Calculated properties

* substitutional Sn on the W site in amorphous WSi2, mean value over the sites sampled: r²SCAN (remark: not checked against measurements; a learned potential made the glass) substitutional energy with respect to bulk tin and bulk tungsten 2.64 eV
* AuSn [P63/mmc], NiAs-type structure, in shear on (0001) along [2-1-10], other stresses relaxed: r²SCAN strain energy at 1.4% shear strain 0.4 meV atom⁻¹, strain energy at 3.5% shear strain 2.4 meV atom⁻¹, strain energy at 7% shear strain 9.2 meV atom⁻¹, strain energy at 10.5% shear strain 20.1 meV atom⁻¹, strain energy at 14% shear strain 34.8 meV atom⁻¹
* O diffusion toward the bulk at the Si-terminated PtSi(011) surface, in the b < a < c setting, O surface density 1.3 atoms/nm², from the most stable site in the top 2.37 Å to the most stable site 2.37 to 4.73 Å below the surface: rev-vdW-DF2 (remark: not checked against measurements; metastable, as a structure with a displaced host atom lies lower) E_a (overall, without ZPE) 1.20 eV, zero-point energy correction to the barrier -0.03 eV, ν_0(300 °C) 7.1e+12 s⁻¹
* tetragonal germanium dioxide, gallium–gallium complex (Ga(Ge)–Ga(Ge)), charge 0, spin 1, about Cs symmetry, nucleus: Ga with 6 O at 1.87 to 2.08 Å, part of the defect, 2.04 Å from the atom with the most spin: HSE06 (remark: the isotropic part lacks core polarization) gallium-69 hyperfine parameter along the principal axis of weakest coupling -35.2 MHz, intermediate-magnitude principal value of the ⁶⁹Ga hyperfine tensor -36.1 MHz, ⁶⁹Ga principal hyperfine coupling constant (largest in magnitude) -38.0 MHz
* product complex for the gas-phase ligand-exchange reaction PtCl2(CO)2 + Ga(CH3)3 → Pt(CH3)Cl(CO)2 + Ga(CH3)2Cl, singlet state: PBE0-D3(BJ)//ωB97X-D3(BJ) (remark: not checked against measurements) enthalpy relative to the separated reactants at 298 K -141.7 kJ/mol
* decomposition of SiH2Cl2* to SiHCl2* + H* over silicon-terminated NbSi2(10-12) with preadsorbed iodine (5.2 atoms/nm²), simulation cell of 1.53 nm² in the surface plane: harmonic transition-state theory on rev-vdW-DF2 (remark: this method missed its lab check on clean surfaces' barriers; the layer rearranges into a higher form than its reference, and a lower one may exist; the barrier may be far too high, as the top wasn't joined to the reactant; no saddle, as the path falls straight to the products) log10 of the reverse rate constant in s⁻¹ at 300 °C, per site at unit coverages 6.2
* the gas-phase abstraction RuH2(PF3)4 + CH3 → RuH(PF3)4 + CH4: r2SCAN-D4//ωB97X-D3(BJ) (remark: the same calculation in ωB97M-V missed its lab check on transition metals' reaction enthalpies) ΔH_rxn at 298 K -106.9 kJ/mol
* α-cristobalite SiO2(101) with 4.9 single silanols per nm², band of the torsion of OH bonded to Si (mixed with the bend of OH bonded to Ta; the higher in wavenumber of 2 such; one mode per cell) at the reacting site before the step Ta-O-H* + HfCl4 → Ta-O-HfCl3* + HCl (earlier: TaCl5 binds at O-H and loses Cl as HCl, then H2O replaces the grafted group's Cl with OH, releasing HCl (four times)), 1.6 nm² cell: r2SCAN+rVV10 relative contribution of the named vibration to the band 65 %
* wurtzite BeO [P63mc], Nb on Be's site: HSE06 d_NN(Nb–O) at q = 0 2.03 angstrom, off-centre displacement of the Nb atom at charge 0 0.25 angstrom, d_NN(Nb–O) at q = -1 2.03 angstrom, off-centre displacement of the Nb atom at charge -1 0.46 angstrom, d_NN(Nb–O) at q = -2 2.01 angstrom, off-centre displacement of the Nb atom at charge -2 0.61 angstrom
* parallel heterobilayer of CdCl2 on HfSe2 in the stacking midway between AbC AbC and AbC BcA, registry given bottom first, anions in caps, strained to a shared lattice constant a: rev-vdW-DF2 (remark: not checked against measurements; sensitive to the choice of valence shells) stacking energy relative to AbC AbC 17.50 meV per unit cell, perpendicular distance between facing atomic planes of neighbouring layers 3.179 angstrom
* interstitial N at the coincidence interface of C54 TiSi2(001) with N-terminated wurtzite AlN(000-1), one solute atom per 0.79 nm², matched at 4:9 surface cells, rotated by 0.1°, AlN strained by 2.5% and 1.9%, with a the shortest axis and c the longest: RPBE (remark: the same calculation in r2SCAN missed its lab check; an idealized interface, with no sites tried inside the AlN; on the faces it's nearly two separate defects; the fracture surfaces are metastable; may depend strongly on the coverage; the conductor would break within itself first) Rice-Wang change in cleavage work per impurity atom (negative when embrittling), impurity left on the TiSi2 side of the cleaved interface -0.69 eV
* a-InZnO (In:Zn = 1:1), Zn atom (bonded to 4 O; 2.66 Å from the defect) at interstitial H (charge -1; as a hydroxyl; nearest metals Zn at 2.5 Å, Zn at 2.6 Å, Zn at 2.7 Å, In at 2.9 Å and Zn at 3.2 Å): r²SCAN (remark: such values missed their lab check; a learned potential made the glass; it may ionize in a larger cell; metals trap two of the electrons, and in HSE06 such forms are almost never as stable as charge +1; the sign means little, as η is near 1) ⁶⁷Zn NQCC (C_Q) 14.6 MHz, EFG tensor asymmetry 0.95
* TaSi2 (tantalum disilicide) [P6_222, no. 180], hydrogen interstitial (H(i)), in equilibrium with H2 at 1 bar, compound phases excluded: r²SCAN (remark: not checked against measurements) base-10 logarithm of the solid solubility of hydrogen at 100 °C in atoms per matrix atom -17.4, base-10 logarithm of the solid solubility of hydrogen at 400 °C in atoms per matrix atom -11.3, base-10 logarithm of the solid solubility of hydrogen at 800 °C in atoms per matrix atom -8.4
* otherwise H-passivated (110) surface of Si, band of the Ge-H stretch of GeH bonded to Ge and two Si (one mode per cell) at the reacting site after the step PH3(g) → PH2* + H* (at two bonded surface atoms (bare Ge and bare Ge)), lateral cell size 1.3 nm²: GGA-PBEsol (remark: the product may have lower forms) average bond length for the stretching mode 1.549 angstrom
* amorphous Ga-Zn oxide (Ga:Zn = 1:1), O atom (of a hydroxyl; neighbours Ga at 1.88 Å (which has 4 O), Zn at 2.00 Å (5 O); H at 0.966 Å; 0.97 Å from the defect) at interstitial H (charge +1; as a hydroxyl; nearest metals Ga at 2.4 Å, Zn at 2.4 Å, Ga at 3.0 Å, Zn at 3.1 Å and Zn at 3.5 Å): LAK ΔSCF on r2SCAN geometries (remark: a learned potential made the glass; without the cell's charged background, about 0.2 eV higher per unit of positive charge) O 1s core-level binding energy shift relative to the O average in the defect-free film 2.10 eV
* (001)-cut slab of θ-Al2O3 (C2/m) with 6 cationic layers and vacuum on both sides, Miller indices referred to a 11.8 × 2.9 × 5.6 Å cell, 2×1 surface cell, 2 NH3 adsorbed per 34 Å² cell on each surface: r2SCAN+rVV10 (remark: not checked against measurements) adsorption energy per NH3 relative to the bare film (negative if favorable) -1.861 eV
* bare CoSi2(111), ending in a Si-Co-Si trilayer, ordered monolayer of the amine C12H27N (R-NH2 → RNH2*, R = dodecyl), packing density 4.1 molecules/nm², 2 per supercell: rev-vdW-DF2 (remark: not every molecule is bonded to the surface) number of gauche defects in the tails 0 per cell, average number of molecule–surface bonds 0.5 per molecule, N–Si adsorption bond length (N of the molecule, Si of the surface) 1.96 angstrom
* clean Ni(111) surface after uptake of 14.4 S atoms/nm², lateral cell area of 0.62 nm²: r2SCAN+rVV10 (remark: a rebuilt layer, which a real surface needn't reach; its electronic state is in doubt) number of broken back bonds per cell 34
* HfO2 (hafnium oxide) [Pca2_1, no. 29], scandium–silicon complex (Sc(Hf)–Si(Hf)), charge -2, spin 1/2, about C1 symmetry, nucleus: Sc with 7 O at 2.13 to 2.35 Å, part of the defect, 3.25 Å from the atom with the most spin: r2SCAN on HSE06 geometries (remark: not checked against measurements; the electron may be partly the host's own) e²qQ/h of ⁴⁵Sc -9.94 MHz
* bare WO3(001) in the monoclinic phase, reaction NH3 → NH2* + H* (dissociative adsorption), 1.08 nm² slab cell: r2SCAN+rVV10 (remark: the saddle may be that of another motion) transition-state interatomic distance of the H–O bond made in the reaction 0.96 angstrom, transition-state interatomic distance of the N–W bond made in the reaction 1.99 angstrom, TS bond length of the H–N bond that is cleaved 3.40 angstrom, lower bound on the size of the imaginary frequency along the reaction coordinate at the TS 152 1/cm
* the gas-phase protolysis WO(NH2)F3 + NH3 → WO(NH2)2F2 + HF: collision-limit rate theory on CCSD(T)//ωB97X-D3(BJ) (remark: the same calculation in ωB97M-V missed its lab check on rates; no saddle was found, and the real rate may be far lower) common logarithm of an upper bound on the second-order rate coefficient in cm³ molecule⁻¹ s⁻¹ at 100 °C in the infinite-pressure limit -14.2, common logarithm of an upper bound on the second-order rate coefficient in cm³ molecule⁻¹ s⁻¹ at 200 °C in the infinite-pressure limit -13.3, common logarithm of an upper bound on the second-order rate coefficient in cm³ molecule⁻¹ s⁻¹ at 300 °C in the infinite-pressure limit -12.6, common logarithm of an upper bound on the second-order rate coefficient in cm³ molecule⁻¹ s⁻¹ at 400 °C in the infinite-pressure limit -12.1
* Ge (germanium), phosphorus-vacancy complex (P(Ge)–V(Ge)), most stable geometry for each charge state: DD-r2SCAN (remark: the spin is unsure) lowest principal elastic dipole moment at charge -1 and E_F = E_v (positive sign: defect expands the lattice) -13.0 eV, intermediate principal double-force moment of the defect (elastic dipole, positive = expansive), charge -1, Fermi level at the top of the valence band -13.0 eV, largest principal value of the elastic dipole tensor in charge state -1 with the Fermi level at the VBM (positive for lattice expansion) -1.0 eV
* Al7BN8 [Cm, no. 8], titanium interstitial (Ti(i)), ordered alloy, under the most favorable growth conditions for the defect, Δμ_Ti = -1.89 eV relative to the elemental phase: r2SCAN with HSE06 band edges (remark: a lower state may be missing; the host itself is unstable; the chemical potentials are unsure; an unsure finite-size correction; not checked against measurements) formation energy (charge +4, Fermi level at VBM) -4.74 eV, formation energy (charge +3, Fermi level at VBM) -3.35 eV
* AlN (aluminum nitride), iridium dopant on an aluminum site (Ir(Al)), total spin moment of 0 μB in the +2 charge state and 1 μB in the +1 charge state: HISS mass-weighted displacement ΔQ between charge states +2 and +1 1.38 amu^½ Å, maximum ionic displacement between the +2 and +1 charge states 0.14 angstrom